Computed values

1. KAgInCl6 [C2], (100) surface, 6.9 Å film: r2SCAN+SOC vacuum work function 6.97 eV
2. Mg6InGa5(010) [No. 12], 12.9 Å thick: HSE06 hybrid DFT vacuum work function 3.85 eV
3. AuCu3In [Imma], (001) surface, 12.7 Å film: DFT (PBEsol) vacuum work function 4.35 eV
4. TiNb4C4(001) [No. 87], 4.4 Å thick: HSE12s (remark: doubtful) vacuum work function 3.28 eV
5. CaPt2GaSi(100) [No. 129], 8.3 Å thick: r2SCAN meta-GGA vacuum work function 3.95 eV
6. HfPt8(100) [No. 139], 4.2 Å thick: HSE06 hybrid DFT vacuum work function 5.25 eV
7. LaRu2Ge2(100) [No. 139], 8.5 Å thick: r2SCAN+SOC vacuum work function 4.13 eV
8. K5CuSb2(10-10) [No. 166], 8.5 Å thick: DFT (PBEsol) vacuum work function 2.48 eV
9. Ta3Nb4Co6 [R-3m], (10-11) surface, 4.2 Å film: DFT (PBEsol) vacuum work function 4.12 eV
10. SrCaInN [Cmcm], (001) surface, 14.8 Å film: DFT (PBEsol) vacuum work function 3.15 eV
11. Zr2Co2Sn, (100)-oriented film, thickness ≈ 11 Å, indices referred to the ordered cell, Ir substituted for the outermost Co: HISS vacuum work function 3.40 eV
12. YNi4ZnSn2(11-20) [No. 166], 8.4 Å thick: r2SCAN meta-GGA vacuum work function 4.35 eV